DFT results

formula; space group; case; functional; result
SnPtS2Se2; Pm; -; PBE+D3(BJ); "length of lattice vector a 5.349 Å; lattice parameter b 3.725 Å; length of lattice vector c 6.407 Å; mass per unit volume 6.972 g/cc; mean nearest-neighbour distance 2.483 Å; conventional unit-cell parameter β 90.75 degrees"
Cs4PbSnSe6; Cm; +1% biaxial strain in the (001) plane; GGA-PBE; volume 44.1 Å3/atom